Computed values

We ran a hydrogen-like model (on r²SCAN+rVV10's band mass) on a Mg_Al center in monoclinic Zn2AlSbTe2 in Cc, no. 9 (remark: a hydrogen-like estimate) and found that its Mg acceptor level above the valence band maximum is 0.05 eV and its deepest defect level measured from the nearest band edge is 0.05 eV.
When Mg on Al's site in Al4Sb2Te2Se in Cc is calculated with r²SCAN+rVV10, against HSE06's band edges, the Mg acceptor level above the valence band maximum is 0.43 eV and the deepest defect level measured from the nearest band edge is 0.43 eV.